DFT results

DFT-PBE predicts that a two-dimensional (2D) nanosheet of Cd1 Cl4 Mn1 (fixed MgCdCl4 cell) has an ionization energy of 6.27 eV.